First-principles data

According to r²SCAN, Sc8ZrN6 (space group R-3) (at 4.5 GPa) has a DOS within ~0.4 eV of EF of 0.349 states/eV per atom.

At the WC level, UNi5Si3 (space group P4/mmm) shows a magnetic moment of 0.0 μ_B/atom.

According to r²SCAN, TiNi3 (space group Pmmn) (at 5 GPa) has a calculated electronic band gap of 0.0 eV.

According to HISS, Mn2Ir2Co2GaSi (space group P-4m2) has a calculated electronic band gap of 0.0 eV.

According to PET-OMat-S (machine-learned potential), M-YNbO4 has a bulk modulus B of 132 GPa.

At the MS2 level, BAl3PSb3 (space group R3m) (remark: doubtful: it includes the strain energy of another functional's geometry) shows an enthalpy of formation of 0.2 eV atom⁻¹.

According to r²SCAN, Ca3SiO (space group Imma) has a largest Si–ligand distance in the first coordination shell of 3.585 Å.

At the GGA-PBEsol level, Mn2GeSe4 (space group I-42m) shows a G_VRH of 13.85 GPa, a polycrystalline Young's modulus (Hill) of 35.74 GPa, a maximum spin magnetic moment on a single atom of 3.877 μB, a Voigt-Reuss-Hill Poisson ratio ν_VRH of 0.290 and a longitudinal wave speed cL in a polycrystal of 3.074 km s⁻¹.

At the HSE06+D3(BJ) level, GeSeTe (space group P1) shows a calculated electronic band gap of 0.7 eV.

At the OFR2 level, SrPtCd6 (space group P4/mmm) (on the lattice of SrPtIn6) shows a calculated electronic band gap of 0.0 eV.

At the GGA-PBEsol level, SbAsTe3 (space group P21/m) (on the lattice of BiAsTe3) shows a calculated electronic band gap of 0.2 eV.

At the GGA-PBEsol level, ordered Hf0.5Zr0.5Fe2 (space group P-3m1) (on the lattice of HfTiFe4) shows a shear sound speed (polycrystalline) of 2.758 km s⁻¹ and a ΘD (elastic) of 387.6 K.

According to r²SCAN, Ti3Ir2NiPb2Si (space group Amm2) has a crystal density of 11.08 g/cm³, an average nearest-neighbour interatomic distance of 2.521 Å, a lattice constant a of 3.445 Å, a lattice parameter b of 12.67 Å, a lattice parameter c of 7.064 Å and a Pb-site bond length averaged over the 12 nearest neighbours of 3.043 Å.

According to DFT-LDA, Ru3Co (space group Imm2) has a DOS within ~0.2 eV of EF of 1.155 states/eV per atom, a mean carrier speed at the Fermi energy of 3.619 10⁵ m/s, a spin polarisation of the electronic states near the Fermi level of 4.42 % and a maximum spin magnetic moment on a single atom of 0.260 μB.

According to PBEsol+D3(BJ), In3Al3P2As4 (space group P3m1) (+1.5% biaxial strain in the (0001) plane, other dimensions held) has an effective mass of electrons of 0.06 m_0.

At the GGA-PBEsol level, Ag2InBiI6 (space group R3) shows an enthalpy of formation of -0.5 eV atom⁻¹.

At the rVV10 level, C26H12Se8 (space group P-1) (on the lattice of C26H12S8) (remark: doubtful) shows an effective mass of electrons of 2.86 m_0.

At the GGA-PBEsol level, TaRu2Al5 (space group I4/mmm) shows a bulk modulus B of 148 GPa.

According to HSE06+D3(BJ), C10H8Cl2AuI2N2 (space group P-1) (remark: doubtful: it includes the strain energy of another functional's geometry) has an enthalpy of formation of 0.0 eV atom⁻¹.

According to HSE, ordered YAs0.5Sb0.5 (space group P3m1) (at 1.5 GPa) has a calculated electronic band gap of 0.0 eV.

According to PBE0, Ta4Co5P5 (space group I-4) (at 4 GPa) has a calculated minimum direct band gap of 2.713 eV.

According to r2SCAN+D3(BJ), InScCl6 (space group C2) has a G_VRH of 9.00 GPa, a polycrystalline Young's modulus (Hill) of 22.82 GPa and a Voigt-Reuss-Hill Poisson ratio ν_VRH of 0.267.

At the GGA-PBEsol level, Mg4Ce2PtCu (space group Amm2) (+1.12% shear strain between [100] and [010]) shows a magnetic moment of 0.2 μ_B/atom.

At the r²SCAN level, LaPtGe (space group P63/mmc) (on the lattice of LaCuGe) shows an average nearest-neighbour interatomic distance of 2.732 Å and a Pt-site bond length averaged over the 3 nearest neighbours of 2.486 Å.